| Compound | Space group | Method | Result |
|---|---|---|---|
| Sc11Pd4Al9 | Cmmm | DFT (r2SCAN) | Fermi-level DOS projected onto Sc 3d orbitals (per eV per Sc atom) 0.66; Fermi-level DOS projected onto Pd 4d orbitals (per eV per Pd atom) 0.10; Fermi-level DOS projected onto Al 3p orbitals (per eV per Al atom) 0.23 |
| Ca3Be6B5O16F | No. 176 | DFT (r2SCAN) | main component Vzz of the EFG tensor at Ca -2.56 ×10²¹ V/m²; ηQ(Ca) 0.06; modulus of the calcium nuclear quadrupole coupling e²Qq/h 2.52 MHz; highest Ca NQR frequency 0.540 MHz; main component Vzz of the EFG tensor at Be 0.22 ×10²¹ V/m²; ηQ(Be) 0.40 |